DFT results

AgCu2SbS4 (I-42m) | DFT-r2SCAN | E_form: -0.28 eV atom⁻¹
trigonal TlBiCl6 (No. 149) | vdW-DF | E_form: -1.16 eV atom⁻¹
orthorhombic SrPbAs (No. 63) | DFT-r2SCAN (remark: doubtful: it includes the strain energy of another functional's geometry) | E_form: -0.67 eV atom⁻¹
Sr2Rh (Fm-3m) | TM | E_form: 0.06 eV atom⁻¹
LaNi2B2 (C2/c) | DFT-PBEsol | E_form: -0.48 eV atom⁻¹
tetragonal ordered Al2Sn0.5Si0.5S (No. 82) | RPA@r2SCAN | E_form: -0.50 eV atom⁻¹
monoclinic HfZrTaN3 (No. 15) | DFT-r2SCAN | E_form: -1.61 eV atom⁻¹
tetragonal Al3AsSb2 (No. 119) | PET-OMat-S+D3(BJ) (machine-learned potential) | E_form: -0.15 eV atom⁻¹